vacuum-separated Hf₀.₅Zr₀.₅O₂ (110) slab containing 6 cation planes and constructed from the tetragonal structure (space group P42/nmc), indexed on a 3.6 × 3.6 × 5.2 Å cell, Hf and Zr in alternate planes, with 1 HF taken up on each face per 26 Å² cell by r²SCAN on r²SCAN+rVV10 geometries (remark: not checked against measurements; the bare film is only metastable; it may have no barrier to the lower form; only metastable) -> [E(slab + n HF) − E(bare slab) − n E(HF)]/n -2.396 eV
isolated slab with 6 metal-atom layers built from bulk antipolar Pbca HfO₂ in the (100) orientation, indexed on a 10.0 × 5.2 × 5.0 Å cell, with 2 × (O replaced by NH) on each face per 26 Å² cell by one-shot HSE06 on r²SCAN+rVV10 orbitals and geometries (remark: not checked against measurements; the bare film is only metastable) -> E_sub per O replaced by NH (referenced to the clean slab, NH₃ consumed, H₂O formed, negative if favored) 0.807 eV
unsupported (010) nanosheet comprising 6 cationic layers of orthorhombic Pca21-ZrO₂, polar axis c, with 2 × (O replaced by NH) on each face per 27 Å² cell by PBEsol on r²SCAN+rVV10 geometries (remark: not checked against measurements; the bare film is only metastable) -> E_sub per O replaced by NH (referenced to the clean slab, NH₃ consumed, H₂O formed, negative if favored) 0.798 eV